First-principles data

r2SCAN+rVV10 predicts that amorphous As10Te90 (remark: a learned potential made the glass) has a volumetric mass density of 5.66 g cm⁻³.
r2SCAN+rVV10 predicts that non-crystalline 37BaO·23PbO·40TeO2 (remark: a learned potential made the glass) has a mass per unit volume of 5.846 g cm⁻³, a modulus of elasticity in tension of 32.260 GPa, an average coordination number of the cations of 4.902, a bond length averaged over all bonds of 2.452 Å and a formation energy per atom of -1.861 eV atom⁻¹.
r2SCAN+rVV10 gives non-crystalline Sb28Te10Se62 (remark: a learned potential made the glass) a volumetric mass density of 5.13 g cm⁻³.
r2SCAN+rVV10 gives non-crystalline Ge37Te34Se29 (remark: a learned potential made the glass) a mass per unit volume of 4.880 g cm⁻³, a modulus of elasticity in tension of 20.368 GPa, a mean number of nearest neighbours of 2.733, a bond length averaged over all bonds of 2.533 Å and a formation energy per atom of -0.061 eV atom⁻¹.
r2SCAN+rVV10 gives non-crystalline 65.2SiO2·17.1SrO·7Al2O3·10.7CaO (remark: a learned potential made the glass) a mass per unit volume of 2.856 g cm⁻³, a modulus of elasticity in tension of 68.963 GPa, an average coordination number of the cations of 4.681, a bond length averaged over all bonds of 1.971 Å and a formation energy per atom of -3.130 eV atom⁻¹.
r2SCAN+rVV10 predicts that non-crystalline 49.3La2O3·50.7BaO (remark: a learned potential made the glass) has a volumetric mass density of 5.76 g cm⁻³.
r2SCAN+rVV10 gives non-crystalline (SiO2)0.94(ZrO2)0.06 (remark: a learned potential made the glass) a volumetric mass density of 2.34 g cm⁻³.
r2SCAN+rVV10 predicts that non-crystalline 56SnO2·32.1ZnO·8.3ZrO2·3.6In2O3 (remark: a learned potential made the glass) has a volumetric mass density of 6.27 g cm⁻³.
r2SCAN+rVV10 predicts that amorphous Al61Hf27Ti12 oxide (remark: a learned potential made the glass) has a mass per unit volume of 5.465 g cm⁻³, a modulus of elasticity in tension of 163.951 GPa, an average coordination number of the cations of 5.332, a bond length averaged over all bonds of 1.932 Å and a formation energy per atom of -3.391 eV atom⁻¹.
r2SCAN+rVV10 predicts that non-crystalline 69.5SiO2·22Al2O3·8.5CaO (remark: a learned potential made the glass) has a mass per unit volume of 2.492 g cm⁻³, a modulus of elasticity in tension of 81.428 GPa, an average coordination number of the cations of 4.226, a bond length averaged over all bonds of 1.757 Å and a formation energy per atom of -3.057 eV atom⁻¹.
r2SCAN+rVV10 predicts that non-crystalline 59.1SnO2·13.6Ga2O3·27.3ZnO (remark: a learned potential made the glass) has a volumetric mass density of 6.16 g cm⁻³.
r2SCAN+rVV10 predicts that non-crystalline Hf0.56Sc0.33Si0.11O0.734N0.734 (remark: a learned potential made the glass) has a volumetric mass density of 7.39 g cm⁻³.
r2SCAN+rVV10 predicts that amorphous Zr55Si37La8 oxynitride with 21% N (remark: a learned potential made the glass) has a volumetric mass density of 4.67 g cm⁻³.
r2SCAN+rVV10 gives non-crystalline 58.7Al2O3·41.3SiO2 (remark: a learned potential made the glass) a volumetric mass density of 2.90 g cm⁻³.
r2SCAN+rVV10 gives amorphous Ge31Sb30Se25Te14 (remark: a learned potential made the glass) a mass per unit volume of 5.405 g cm⁻³, a modulus of elasticity in tension of 29.409 GPa, a mean number of nearest neighbours of 3.000, a bond length averaged over all bonds of 2.656 Å and a formation energy per atom of -0.007 eV atom⁻¹.
r2SCAN+rVV10 predicts that non-crystalline (TiO2)0.48(ZrO2)0.29(SiO2)0.23 (remark: a learned potential made the glass) has a volumetric mass density of 3.86 g cm⁻³.